Computed values

Q: What does RPBE give for TiAl (space group P4/mmm) (L10 structure, in tension along [101], other stresses relaxed) (remark: the same calculation in r2SCAN missed its lab check)?
A: The ideal tensile strength (first maximum of the true stress) is 12.0 GPa.

Task: estimate the r²SCAN ΔSCF on r²SCAN+rVV10 geometries result for a Cl atom (in Cl5Si2; bonded to Si; Cl-Si 2.08 Å) of reacted Si2Cl6 (split into Cl5Si2 (on Cu) and Cl (on Cu)) on Cu(100) (clean surface) (areal coverage of 0.99 per square nanometer) (remark: its lab check passed, but had no case like this; other products may be lower).
Answer: Cl 2p3/2 binding energy (referenced to the Fermi level, calibrated to one measured line) 199.83 eV